Simulation summary

a free-standing (111) film of 2 cation layers cut from monoclinic (P21/c) Hf0.5Zr0.5O2, Hf and Zr in alternate planes, bare | one-shot HSE06 on r2SCAN+rVV10 orbitals and geometries (remark: this method missed its lab check; the k-mesh can miss a band edge) | average bulk-referenced IP of the two surfaces 8.00 eV
a free-standing (101) film of 12 cation layers cut from polar orthorhombic (Pca21) ZrO2, polar axis c, 1×2 cell, with 1 × (O²⁻ added on the positive face and O²⁻ taken off on the negative face) per 74 Å² cell | one-shot HSE06 on r2SCAN+rVV10 orbitals and geometries (remark: this method missed its lab check; the k-mesh can miss a band edge) | ionization energy from the bulk VBM at the positive polar surface 7.65 eV | IP (bulk VBM, P⁻ surface) 7.06 eV
free-standing (010) slab of monoclinic (P21/c) HfO2 with 6 cation layers, NH3 uptake: 2 per 26 Å² per face | r2SCAN+rVV10 (remark: not checked against measurements; sensitive to the arrangement of H; the k-mesh can miss a band edge) | ionization energy averaged over both surfaces 4.58 eV | average electron affinity (EA) of the top and bottom surfaces 0.60 eV | computed energy gap (counting any surface states) 4.0 eV